Calculated properties

1. KTlHfTiTe₄ (P2/m), (101̄) face: r²SCAN surface energy 0.3 J/m²